- 4H-SiC in P63mc, Pd on Si's site, 4H polytype, charge 0, spin 1, on the hexagonal site of Si, about Cs symmetry, nucleus: C with 3 Si at 1.86 to 1.89 Å and 1 Pd at 2.03 Å, 2.03 Å from the atom with the most spin, mean of 2 alike: r2SCAN on HSE06 geometries (remark: the ground state is unsure) net spin on the atom (in its Voronoi cell) 0.128 electrons
- monoclinic HfO2 in P21/c, S on O's site next to a vacancy of O, charge +1, spin 1/2, on the O site with 3 Hf at a mean 2.08 Å and the O site with 3 Hf at a mean 2.08 Å, about C1 symmetry, nucleus: Hf with 7 O at 2.04 to 2.24 Å, 3.47 Å from the atom with the most spin: DD-PBE0 on HSE06 geometries net spin on the atom (in its Voronoi cell) 0.004 electrons
- A-type La₂O₃, Cu-for-La substitution (Cu_La), charge +2, spin 1, about C1 symmetry, nucleus: Cu with 4 O at 1.84 to 1.88 Å and 2 La at 3.21 to 3.22 Å, part of the defect, 3.66 Å from the atom with the most spin: DD-PBE0 on HSE06 geometries (remark: a lower, rearranged state exists) net spin on the atom (in its Voronoi cell) -0.002 electrons
- monoclinic ZrO2 in P21/c, La on Zr's site next to Si on Zr's site, charge 0, spin 1/2, about C1 symmetry, nucleus: La with 8 O at 2.22 to 2.94 Å, part of the defect, 4.59 Å from the atom with the most spin: DD-PBE0 on HSE06 geometries (remark: a lower, rearranged state exists) net spin on the atom (in its Voronoi cell) 0.008 electrons
- ZrHfO₄ in Pc, no. 7, Co-for-Hf substitution (Co_Hf), polar orthorhombic phase, Hf and Zr in alternate (001) planes, charge +1, spin 1, about C1 symmetry, nucleus: Co with 6 O at 1.85 to 1.95 Å, part of the defect and with the most spin: PBEsol on HSE06 geometries (remark: a lower, rearranged state exists; the ground state is unsure; another electronic state than HSE06's) net spin on the atom (in its Voronoi cell) 1.002 electrons
- diamond cubic Si in Fd-3m, Se on Si's site next to Sn on Si's site, charge +1, spin 1/2, about C3v symmetry, nucleus: Si with 4 Si at 2.35 to 2.36 Å, 3.7 Å from the atom with the most spin, mean of 6 alike: r2SCAN on HSE06 geometries (remark: probably depends on the cell's size) net spin on the atom (in its Voronoi cell) 0.012 electrons
- hafnon (HfSiO₄), Mn-for-Hf substitution (Mn_Hf), charge -2, spin 5/2, about D2d symmetry, nucleus: Si with 4 O at 1.60 to 1.64 Å, 3.61 Å from the atom with the most spin, mean of 4 alike: r2SCAN on HSE06 geometries net spin on the atom (in its Voronoi cell) 0.004 electrons